First-principles data

DFT (r2SCAN) run on Ba3CuAu3 [Imm2] finished: interband ε2 (0.5 eV) = 35, interband ε2 (0.75 eV) = 21, interband ε2 (1 eV) = 18, interband ε2 (1.25 eV) = 21, interband ε2 (1.5 eV) = 20, interband ε2 (2 eV) = 11
r²SCAN+rVV10 run on HfTe5 [Cmcm] finished: interband ε2 (0.5 eV) = 44, interband ε2 (0.75 eV) = 43, interband ε2 (1 eV) = 28, interband ε2 (1.25 eV) = 20, interband ε2 (1.5 eV) = 23, interband ε2 (2 eV) = 8.7
hybrid DFT (HSE06) run on LaHfTa3O11 [C2] finished: calculated band gap = 5.00 eV
r²SCAN+rVV10 run on C23H14Br2O [P-1] finished: nearest neighbours (C–H) = 1.08 Å, nearest neighbours (C–O) = 1.22 Å, nearest neighbours (C–C) = 1.37 Å, nearest neighbours (C–Br) = 1.90 Å
DFT (r2SCAN) run on Hf3VRh2 [P4/mmm] finished: volume = 17.5 Å³/atom
DFT (r2SCAN) run on MgZr5Sn3 [P63/mcm] finished: hydrostatic bulk modulus = 105 GPa
DFT (r2SCAN) run on LiSr3Cd [Cmcm] finished: interband ε2 (3 eV) = 4.1, interband ε2 (5 eV) = 1.7
r²SCAN+U run on FeOsO4 [I41md] finished: electron density of states mass = 3.8 m_e, effective density of conduction states at 300 K = 1.8e+20 per cm³, distance to the next conduction band of its spin = 0.36 eV, hole mass = 1.2 m_e, hole density of states mass = 1.3 m_e, effective density of valence states at 300 K = 3.7e+19 per cm³